Relaxed structures from a DFT study of interstitial He at the 30° Shockley partial in C (Fd-3m)

They can include metastable forms and reference structures, such as a clean host or a free molecule. Learned potentials proposed many of the starting structures, and made any amorphous part.

The defect in the dipole's cell (C576He), relaxed in r2SCAN:
577
Lattice="13.4648 -12.3769 0.6472 12.7765 12.3769 -0.4994 0 0 10.0687" pbc="T T T"
C 7.857 5.919 -0.175
C 10.813 3.852 -0.057
C 16.621 4.382 -0.079
C 12.256 5.909 -0.053
C 16.611 5.913 -0.088
C 9.329 6.431 -0.108
C 18.055 6.431 -0.13
C 9.342 7.983 -0.087
C 9.402 1.783 -0.024
C 13.776 1.8 0.008
C 10.848 2.31 -0.018
C 15.211 2.32 -0.016
C 15.181 3.86 -0.047
C 12.267 4.368 -0.045
C 13.711 6.421 -0.049
C 13.719 7.961 -0.033
C 10.818 8.488 -0.038
C 15.17 8.471 -0.043
C 10.858 10.032 0.014
C 15.193 10.01 -0.006
C 12.331 10.546 0.036
C 8.116 -0.292 0.133
C 12.398 -0.262 0.082
C 9.508 0.238 0.075
C 8.142 -1.854 0.205
C 18.379 -4.363 0.307
C 6.736 -3.942 0.311
C 6.735 -2.455 0.303
C 5.28 -4.429 0.374
C 19.854 -3.835 0.382
C 19.852 -2.274 0.37
C 3.851 -1.86 0.469
C 21.401 -1.782 0.636
C 3.885 -0.282 0.561
C 2.504 0.251 0.626
C 2.628 1.815 0.744
C 25.88 -0.263 0.767
C 24.462 0.268 0.807
C 4.129 2.317 0.805
C 21.555 -0.209 0.937
C 4.161 3.863 0.865
C 21.671 2.389 0.998
C 21.684 3.912 1.01
C 5.644 4.359 0.978
C 7.122 6.444 1.047
C 20.236 1.901 1.123
C 8.607 3.843 1.139
C 18.789 4.41 1.108
C 18.783 5.93 1.104
C 6.026 -0.437 1.202
C 7.183 1.745 1.155
C 15.95 1.81 1.243
C 8.638 2.295 1.187
C 17.378 2.339 1.197
C 13.003 3.854 1.223
C 17.353 3.876 1.167
C 10.071 4.365 1.179
C 14.45 4.37 1.213
C 10.063 5.913 1.17
C 14.438 5.908 1.204
C 11.527 6.425 1.201
C 15.885 6.422 1.184
C 11.539 7.969 1.221
C 15.889 7.954 1.195
C 13.002 8.48 1.237
C 14.578 -0.256 1.328
C 18.904 -0.209 1.313
C 11.658 0.252 1.331
C 16.01 0.266 1.299
C 11.593 1.795 1.265
C 13.036 2.313 1.256
C 13.036 10.023 1.281
C 14.493 10.537 1.282
C 11.75 -10.541 1.389
C 13.207 -10.027 1.389
C 13.24 -8.484 1.431
C 14.702 -7.974 1.447
C 13.235 -3.859 1.44
C 13.2 -2.318 1.405
C 10.288 -1.815 1.417
C 14.643 -1.8 1.395
C 10.227 -0.272 1.359
C 7.346 0.203 1.351
C 10.352 -7.958 1.472
C 10.354 -6.426 1.481
C 14.713 -6.43 1.465
C 11.801 -5.912 1.46
C 16.177 -5.919 1.496
C 11.789 -4.375 1.45
C 16.168 -4.371 1.484
C 8.886 -3.882 1.495
C 17.631 -3.849 1.524
C 8.861 -2.345 1.464
C 17.6 -2.3 1.474
C 19.058 -1.754 1.509
C 20.231 0.435 1.521
C 19.118 -6.452 1.62
C 7.457 -5.936 1.559
C 7.451 -4.417 1.555
C 6.009 -1.909 1.55
C 20.598 -4.368 1.691
C 4.557 -3.917 1.657
C 4.572 -2.393 1.672
C 22.084 -3.874 1.809
C 4.737 0.213 1.795
C 22.123 -2.329 1.875
C 23.622 -1.821 1.932
C 1.784 -0.271 1.867
C 0.366 0.259 1.904
C 23.753 -0.255 2.055
C 22.379 0.28 2.131
C 4.864 1.765 2.06
C 22.396 1.859 2.206
C 6.385 2.247 2.304
C 6.385 3.824 2.287
C 20.96 4.425 2.292
C 7.857 5.918 2.343
C 19.506 2.453 2.364
C 19.503 3.938 2.353
C 7.859 4.354 2.358
C 16.624 4.381 2.438
C 16.612 5.913 2.429
C 9.329 6.43 2.412
C 18.057 6.431 2.387
C 9.342 7.981 2.433
C 18.124 0.286 2.526
C 9.393 1.782 2.496
C 13.779 1.8 2.525
C 18.098 1.849 2.455
C 10.845 2.308 2.5
C 15.215 2.32 2.501
C 10.811 3.851 2.461
C 15.183 3.86 2.47
C 12.267 4.367 2.472
C 12.257 5.909 2.464
C 13.712 6.422 2.468
C 13.721 7.963 2.484
C 10.818 8.487 2.482
C 15.175 8.473 2.474
C 10.857 10.031 2.535
C 15.206 10.015 2.509
C 13.913 -10.55 2.634
C 12.405 -0.261 2.598
C 16.73 -0.243 2.582
C 9.468 0.24 2.606
C 13.838 0.257 2.577
C 12.328 10.545 2.559
C 11.052 -10.012 2.677
C 15.386 -10.035 2.657
C 11.072 -8.473 2.711
C 15.424 -8.492 2.707
C 12.522 -7.965 2.701
C 12.529 -6.426 2.715
C 13.983 -5.914 2.718
C 9.618 -4.386 2.742
C 13.971 -4.372 2.708
C 11.057 -3.864 2.709
C 15.425 -3.857 2.72
C 11.026 -2.325 2.676
C 15.389 -2.315 2.679
C 8.119 -1.835 2.727
C 12.461 -1.805 2.652
C 16.835 -1.788 2.684
C 8.024 -0.301 2.661
C 16.899 -7.988 2.756
C 8.184 -6.436 2.794
C 16.911 -6.436 2.774
C 9.629 -5.917 2.752
C 18.383 -5.924 2.841
C 18.382 -4.361 2.824
C 6.717 -3.899 2.833
C 6.701 -2.354 2.824
C 5.277 -4.42 2.891
C 19.859 -3.833 2.896
C 19.864 -2.265 2.876
C 3.886 -1.859 2.983
C 21.403 -1.78 3.121
C 3.99 -0.302 3.066
C 2.551 0.246 3.126
C 20.275 0.435 3.177
C 25.874 -0.263 3.298
C 21.591 -0.221 3.34
C 24.457 0.267 3.337
C 2.64 1.811 3.255
C 4.135 2.309 3.318
C 4.164 3.861 3.379
C 20.257 1.907 3.543
C 21.68 2.399 3.495
C 21.688 3.917 3.522
C 5.645 4.357 3.494
C 18.787 4.415 3.635
C 18.782 5.933 3.629
C 7.121 6.446 3.564
C 7.16 1.738 3.682
C 8.631 2.289 3.707
C 17.375 2.341 3.719
C 8.604 3.84 3.658
C 13.003 3.854 3.739
C 17.351 3.879 3.689
C 10.069 4.363 3.697
C 14.449 4.37 3.729
C 10.062 5.911 3.687
C 14.437 5.907 3.721
C 11.527 6.423 3.718
C 15.884 6.421 3.701
C 11.539 7.968 3.738
C 15.887 7.952 3.713
C 18.967 -0.204 3.758
C 11.661 0.252 3.84
C 16.002 0.266 3.825
C 11.595 1.795 3.78
C 15.947 1.811 3.766
C 13.037 2.313 3.772
C 13.003 8.479 3.754
C 13.039 10.022 3.796
C 14.497 10.537 3.795
C 11.75 -10.541 3.911
C 13.206 -10.026 3.91
C 13.24 -8.483 3.949
C 13.199 -2.318 3.923
C 10.289 -1.815 3.928
C 14.641 -1.8 3.914
C 10.234 -0.27 3.866
C 14.574 -0.256 3.852
C 7.27 0.201 3.936
C 10.354 -7.955 3.988
C 14.702 -7.973 3.965
C 10.355 -6.425 3.998
C 14.713 -6.429 3.983
C 11.802 -5.912 3.978
C 16.178 -5.917 4.013
C 11.789 -4.374 3.968
C 16.169 -4.368 4.001
C 8.887 -3.882 4.006
C 13.234 -3.859 3.957
C 17.635 -3.845 4.04
C 8.863 -2.345 3.975
C 17.607 -2.294 3.988
C 19.079 -1.742 4.014
C 19.119 -6.452 4.136
C 7.456 -5.935 4.069
C 7.451 -4.417 4.062
C 20.595 -4.364 4.207
C 4.553 -3.92 4.179
C 4.562 -2.4 4.208
C 5.983 -1.906 4.161
C 22.077 -3.867 4.325
C 22.108 -2.315 4.389
C 1.796 -0.272 4.373
C 4.658 0.219 4.379
C 0.378 0.258 4.411
C 23.604 -1.815 4.451
C 5.97 -0.434 4.525
C 23.695 -0.25 4.582
C 22.255 0.297 4.643
C 4.843 1.775 4.589
C 22.357 1.856 4.72
C 6.378 2.259 4.824
C 6.382 3.827 4.805
C 20.962 4.418 4.808
C 19.537 2.355 4.872
C 19.521 3.898 4.865
C 7.858 4.356 4.875
C 7.857 5.919 4.859
C 16.61 5.914 4.946
C 9.328 6.431 4.927
C 18.055 6.433 4.904
C 9.341 7.983 4.947
C 18.211 0.297 5.027
C 9.402 1.783 5.01
C 13.774 1.8 5.042
C 18.118 1.833 4.965
C 10.848 2.31 5.016
C 15.21 2.321 5.018
C 10.813 3.852 4.978
C 15.18 3.861 4.987
C 12.267 4.368 4.989
C 16.62 4.383 4.954
C 12.256 5.909 4.982
C 13.711 6.421 4.985
C 13.719 7.961 5.001
C 10.817 8.487 4.996
C 15.17 8.47 4.992
C 10.856 10.031 5.048
C 15.193 10.01 5.029
C 13.918 -10.55 5.148
C 12.397 -0.261 5.116
C 16.765 -0.244 5.085
C 9.508 0.238 5.109
C 13.828 0.256 5.094
C 12.33 10.546 5.071
C 11.037 -10.019 5.194
C 15.39 -10.037 5.172
C 11.066 -8.477 5.228
C 15.425 -8.493 5.222
C 12.52 -7.967 5.218
C 12.528 -6.426 5.232
C 13.983 -5.914 5.235
C 13.971 -4.372 5.225
C 11.055 -3.864 5.226
C 15.426 -3.856 5.236
C 11.022 -2.324 5.193
C 15.39 -2.313 5.194
C 8.142 -1.854 5.24
C 12.457 -1.805 5.169
C 16.842 -1.786 5.197
C 8.116 -0.292 5.167
C 16.9 -7.99 5.272
C 8.182 -6.435 5.311
C 16.912 -6.437 5.29
C 9.627 -5.917 5.269
C 9.615 -4.385 5.259
C 18.38 -4.36 5.34
C 6.736 -3.941 5.346
C 6.735 -2.455 5.337
C 18.383 -5.925 5.357
C 5.28 -4.428 5.408
C 19.854 -3.829 5.412
C 19.853 -2.252 5.392
C 3.851 -1.86 5.504
C 21.376 -1.769 5.645
C 3.885 -0.282 5.596
C 2.504 0.251 5.661
C 25.879 -0.263 5.802
C 24.461 0.266 5.839
C 2.629 1.815 5.779
C 4.13 2.317 5.84
C 21.506 -0.216 5.907
C 4.161 3.863 5.899
C 21.668 2.391 6.028
C 21.683 3.913 6.043
C 5.644 4.359 6.012
C 20.228 1.912 6.141
C 18.787 4.414 6.141
C 18.782 5.932 6.139
C 7.121 6.446 6.08
C 6.026 -0.437 6.236
C 7.183 1.745 6.189
C 8.638 2.295 6.221
C 17.373 2.344 6.228
C 8.607 3.843 6.174
C 17.35 3.88 6.199
C 10.07 4.366 6.214
C 14.449 4.37 6.247
C 10.062 5.914 6.204
C 14.438 5.908 6.239
C 11.526 6.425 6.235
C 15.885 6.422 6.219
C 15.889 7.954 6.229
C 18.884 -0.203 6.328
C 16 0.267 6.329
C 11.593 1.795 6.299
C 15.946 1.812 6.276
C 13.036 2.313 6.29
C 13.003 3.854 6.257
C 11.538 7.969 6.255
C 13.001 8.48 6.271
C 13.035 10.023 6.315
C 14.492 10.537 6.316
C 11.75 -10.541 6.422
C 13.207 -10.027 6.423
C 13.199 -2.318 6.438
C 14.64 -1.8 6.428
C 10.227 -0.272 6.393
C 14.573 -0.256 6.359
C 7.346 0.203 6.386
C 11.657 0.252 6.365
C 13.24 -8.484 6.465
C 10.351 -7.958 6.506
C 14.702 -7.974 6.482
C 10.354 -6.426 6.515
C 14.713 -6.43 6.499
C 11.801 -5.912 6.495
C 16.177 -5.919 6.53
C 11.788 -4.375 6.484
C 16.167 -4.371 6.518
C 8.886 -3.882 6.53
C 13.234 -3.859 6.474
C 8.861 -2.345 6.498
C 17.596 -2.3 6.505
C 10.288 -1.815 6.451
C 19.052 -1.749 6.535
C 20.209 0.44 6.492
C 7.456 -5.935 6.593
C 7.451 -4.416 6.59
C 17.63 -3.849 6.557
C 6.009 -1.909 6.585
C 19.118 -6.452 6.654
C 20.595 -4.365 6.722
C 4.557 -3.917 6.691
C 4.572 -2.393 6.707
C 22.078 -3.868 6.839
C 4.737 0.213 6.83
C 22.108 -2.322 6.901
C 1.783 -0.271 6.901
C 0.365 0.259 6.938
C 23.612 -1.82 6.962
C 23.739 -0.255 7.079
C 22.357 0.277 7.14
C 4.864 1.765 7.094
C 22.389 1.856 7.232
C 6.385 2.248 7.338
C 6.385 3.824 7.321
C 20.959 4.425 7.325
C 19.5 2.455 7.389
C 19.501 3.939 7.385
C 7.858 4.355 7.392
C 7.857 5.919 7.377
C 9.328 6.432 7.445
C 18.057 6.431 7.422
C 18.099 0.293 7.537
C 9.393 1.782 7.53
C 18.089 1.854 7.482
C 10.845 2.308 7.535
C 15.213 2.32 7.535
C 10.811 3.851 7.495
C 15.182 3.86 7.504
C 12.267 4.367 7.507
C 16.623 4.382 7.472
C 12.256 5.909 7.499
C 16.612 5.914 7.464
C 13.712 6.422 7.502
C 9.34 7.986 7.466
C 13.721 7.963 7.518
C 10.815 8.489 7.515
C 15.175 8.473 7.508
C 15.206 10.015 7.544
C 12.404 -0.261 7.633
C 16.714 -0.241 7.607
C 9.468 0.24 7.64
C 13.836 0.257 7.611
C 13.778 1.8 7.559
C 10.852 10.033 7.567
C 12.325 10.546 7.591
C 13.913 -10.55 7.668
C 11.048 -10.014 7.708
C 15.386 -10.036 7.691
C 11.07 -8.475 7.744
C 15.423 -8.492 7.741
C 12.521 -7.966 7.734
C 12.528 -6.426 7.749
C 13.97 -4.373 7.742
C 11.057 -3.865 7.743
C 11.025 -2.325 7.711
C 15.384 -2.316 7.71
C 12.46 -1.805 7.686
C 16.825 -1.789 7.713
C 8.024 -0.301 7.695
C 16.899 -7.989 7.79
C 8.184 -6.437 7.828
C 16.91 -6.437 7.808
C 9.628 -5.918 7.786
C 13.982 -5.915 7.752
C 9.617 -4.387 7.776
C 15.423 -3.858 7.753
C 8.119 -1.835 7.762
C 18.382 -5.925 7.874
C 5.277 -4.42 7.926
C 18.379 -4.363 7.857
C 6.717 -3.899 7.867
C 19.856 -3.834 7.927
C 6.702 -2.354 7.858
C 19.852 -2.268 7.903
C 3.886 -1.859 8.018
C 3.989 -0.302 8.1
C 20.257 0.434 8.141
C 21.391 -1.778 8.153
C 2.551 0.246 8.16
C 25.868 -0.262 8.329
C 21.575 -0.221 8.348
C 2.64 1.811 8.29
C 24.448 0.268 8.367
C 4.134 2.309 8.352
C 4.164 3.861 8.413
C 21.677 2.393 8.525
C 5.645 4.358 8.528
C 20.253 1.898 8.56
C 21.686 3.914 8.555
C 7.121 6.446 8.598
C 18.917 -0.196 8.73
C 7.16 1.738 8.716
C 8.631 2.289 8.741
C 8.603 3.84 8.692
C 17.351 3.878 8.724
C 10.069 4.364 8.731
C 18.788 4.411 8.67
C 10.062 5.912 8.721
C 18.783 5.931 8.665
C 15.884 6.421 8.736
C 15.887 7.952 8.748
C 11.595 1.795 8.815
C 15.947 1.811 8.8
C 13.037 2.313 8.806
C 17.374 2.341 8.752
C 13.003 3.854 8.774
C 14.449 4.37 8.764
C 14.437 5.907 8.756
C 11.527 6.424 8.752
C 11.539 7.969 8.771
C 13.002 8.479 8.787
C 13.037 10.022 8.829
C 14.496 10.537 8.829
C 11.745 -10.541 8.943
C 13.204 -10.027 8.943
C 14.64 -1.8 8.948
C 10.234 -0.27 8.901
C 14.573 -0.256 8.888
C 11.662 0.252 8.875
C 15.999 0.266 8.859
C 13.238 -8.484 8.983
C 10.352 -7.958 9.021
C 14.701 -7.974 8.999
C 10.355 -6.426 9.032
C 14.712 -6.43 9.017
C 11.801 -5.912 9.012
C 16.176 -5.919 9.047
C 11.788 -4.375 9.002
C 16.167 -4.371 9.035
C 8.887 -3.883 9.041
C 13.234 -3.859 8.992
C 8.863 -2.345 9.009
C 13.199 -2.318 8.958
C 17.594 -2.3 9.015
C 10.289 -1.815 8.963
C 19.043 -1.754 9.023
C 7.27 0.201 8.97
C 7.457 -5.937 9.103
C 7.451 -4.417 9.097
C 17.63 -3.849 9.073
C 19.118 -6.452 9.171
C 20.594 -4.363 9.241
C 4.553 -3.92 9.214
C 4.562 -2.4 9.243
C 5.983 -1.906 9.195
C 22.076 -3.865 9.36
C 22.109 -2.312 9.427
C 1.795 -0.272 9.406
C 4.658 0.219 9.413
C 0.375 0.259 9.444
C 23.603 -1.814 9.484
C 5.97 -0.434 9.559
C 23.692 -0.248 9.614
C 4.843 1.775 9.623
C 22.258 0.302 9.685
He 20.259 -0.425 9.845
C 22.356 1.856 9.755
C 6.382 3.827 9.839
C 20.963 4.413 9.842
C 6.378 2.259 9.859
C 19.54 2.338 9.908
C 19.524 3.889 9.9
C 7.858 4.356 9.909
C 18.119 1.829 10
C 16.768 -0.245 10.121
C 13.831 0.256 10.13
C 18.21 0.297 10.053
C 13.917 -10.55 10.182
C 11.036 -10.018 10.228
C 15.389 -10.037 10.206
C 11.023 -2.325 10.228
C 15.391 -2.313 10.229
C 12.458 -1.805 10.204
C 16.842 -1.787 10.231
C 11.066 -8.477 10.262
C 15.425 -8.493 10.256
C 12.519 -7.967 10.252
C 16.9 -7.99 10.306
C 8.182 -6.437 10.346
C 12.527 -6.427 10.266
C 16.911 -6.437 10.325
C 9.627 -5.919 10.304
C 13.983 -5.914 10.27
C 9.615 -4.386 10.293
C 13.971 -4.372 10.26
C 11.055 -3.864 10.261
C 15.426 -3.857 10.271
C 18.382 -5.926 10.392
